DFT results

With r²SCAN, we obtain for Ga1 Mg2 Y3 in C2/m a lattice constant a of 9.086 Å, a cell parameter along the b axis of 5.243 Å, a unit-cell edge length c of 6.457 Å, a crystal density of 4.157 g/cm³, an average distance from each atom to its closest neighbor of 3.177 Å and an average distance from Mg to its 14 nearest neighbors of 3.425 Å. Calculations on a neutral vacant hafnium site (site 2 of 2) in Hf3 Pt1 Se8 in P-3m1 (36-atom simulation cell, with respect to the elemental phases) with r²SCAN+D3(BJ) yield a formation enthalpy of 8.3 eV. Calculations on HfTi2MoN4 in P2/m with r²SCAN (remark: doubtful: the cell and its end members may not have kept one structure) yield a mixing enthalpy with respect to R-3m Ti3MoN4 and R-3m Hf3MoN4 of 5.731 meV atom⁻¹. With WC, we obtain for a neutral Hf-on-Rh antisite in HfRhP in P31m (27-atom cell) an electronic density of states near the Fermi level (within about 0.4 eV) of 0.475 states/eV per atom. Calculations on a neutral vacant aluminum site (next to 4 As) in Al4 As3 N1 in C2 (48-atom simulation cell, with respect to the elemental phases) with PBEsol yield a formation enthalpy of 2.0 eV. Calculations on a neutral vacant strontium site in Ge3 Sr1 Zn4 in P4/mmm (32-atom supercell) with r²SCAN yield an electronic density of states near the Fermi level (within about 0.4 eV) of 0.234 states/eV per atom. With r²SCAN, we obtain for a neutral vacant arsenic site (site 2 of 2) in As1 Ti2 in P31m (54-atom supercell) an electronic density of states near the Fermi level (within about 0.4 eV) of 0.787 states/eV per atom. With vdW-DF2, we obtain for selenium incorporated on the tellurium sublattice (site 3 of 3) in Mo2 S5 Te3 V2 in Cm (site fraction 1/6) an electronic density of states near the Fermi level (within about 0.4 eV) of 0.573 states/eV per atom.